First-principles data

compound; functional; result
MoSe2: monolayer MoSe2 with 1 F, 2 Mo, 1 O and 2 H added, structure 701e43; PBEsol; energy change from the start -0.85 eV
As in +3.8% strained Si(001) in the presence of Ga (Δμ = −0.9 eV); r²SCAN; "surface energy (E_surf) 1.40 J/m2; critical Δμ for surface clearing -0.474 eV; phase-boundary distance 0.43 eV; E_seg -1.44 eV"